Calculated properties

With r²SCAN ΔSCF on r²SCAN+rVV10 geometries, we obtain for a surface O atom (bonded to H and Hf, and to Ga of the adsorbate; accepting an H bond from O; 0.1 Å above the adsorbate-free surface's top heavy atom) beside intact adsorbed GaEt3 on hydroxylated (-111) face of monoclinic-phase HfO2 bearing 2.3 terminal and 2.3 bridging OH groups per square nanometer (at a coverage of 0.76/nm²) (remark: its lab check passed, but had no case like this) an O 1s binding energy (referenced to the vacuum level of the adsorbate-free surface, calibrated to one measured line) of 536.48 eV, an O 1s BE shift from the substrate signal of 1.28 eV, an initial-state O 1s chemical shift referenced to the substrate signal of 0.42 eV and a core-hole screening contribution to the O 1s BE shift relative to the substrate signal of 0.86 eV.

With r²SCAN+rVV10, we obtain for an adatom of N on free-standing monolayer 2H-MoTe2 (remark: the same atoms are lower as another defect; such values missed their lab check) a (1−/0) charge transition level above the VBM of 0.96 eV, a (1−/0) charge transition level below the CBM of 0.22 eV and an ε(0/-1) vs. vacuum of -4.12 eV.

With HSE06 ΔSCF on r²SCAN+rVV10 geometries, we obtain for a C atom (in C2H6Al; bonded to 3 H and Al; one of 2 alike) of reacted AlMe3 (split into C2H6AlCl (with Cl from the slab, with no bond to the surface) and CH3 (on Si)) on Cl–Si(111) (one Si–Cl bond per top-layer atom) (at a coverage of 0.87/nm²) (remark: its lab check passed, but had no case like this; other products may be lower) a C 1s binding energy (referenced to the vacuum level of the adsorbate-free surface, calibrated to one measured line) of 288.74 eV.

With HSE06 on r²SCAN geometries, we obtain for an O atom (bonded to 3 Ga; 1.78 Å from the defect) at interstitial H (charge +1; as a hydroxyl; nearest metals Ga at 2.4 Å, Ga at 2.6 Å, Ga at 2.6 Å, Ga at 2.8 Å and Ga at 3.4 Å) in amorphous Ga-Zn oxide (Ga:Zn = 5:1) (remark: such values missed their lab check; a learned potential made the glass; includes a lasting rearrangement of the glass) a ¹⁷O quadrupole coupling constant (C_Q) of -3.92 MHz.

Calculations on defect-pyrochlore CdTiO3 (stress-free, space group Fd-3m) with HSE06 on r²SCAN+rVV10 geometries (remark: not checked against measurements; the defect-pyrochlore cell is probably only metastable; the defect-pyrochlore cell's phonons weren't tested) yield a calculated band gap of 0.73 eV.

Calculations on the Ge–Si bond-breaking reaction of the SiGe model cluster GeH2(SiH3)-SiH3 with HO2⁻ (O–O bond retained) in water (direct reaction in 1 M etchant without forming an adduct, 3 extra explicit solvent waters) with LC-ωPBE-D3(BJ)/SMD//B3LYP-D4 (remark: this method missed its lab check; the change with temperature is unreliable; rough, as its top isn't a saddle; ωB97M-V's barriers for Ge and SiGe are far above those from measured etch rates) yield a log10 k (Eyring, per bond, k in s⁻¹, 80 °C, 1 M etchant) of -8.5.

With B2GP-PLYP-D3(BJ)//ωB97X-D3(BJ), we obtain for the gas-phase electron-impact dissociative ionization CF3SO3H + e⁻ → H⁺ + CF3SO3 + 2e⁻ (parent molecule: trifluoromethanesulfonic acid) (remark: not checked against measurements) a 0 K thermochemical limit for the reaction of 18.21 eV.

Calculations on Rh(CH2CHCH2)(CO)2* dissociation into Rh(CH2CHCH2)(CO)* and CO* on Rh(111) with harmonic transition-state theory on optB88-vdW//rev-vdW-DF2 (remark: the same calculation in rev-vdW-DF2 missed its lab check on barriers) yield a base-10 logarithm of the forward reaction rate constant in s⁻¹ at 200 °C of 10.6, a base-10 logarithm of the forward reaction rate constant in s⁻¹ at 300 °C of 11.1, a base-10 logarithm of the forward reaction rate constant in s⁻¹ at 400 °C of 11.4, a log10 of the backward rate constant in site⁻¹ s⁻¹ at 300 °C and unit coverages of 10.0 and a log10 of the reactive sticking coefficient at 300 °C of 0.0.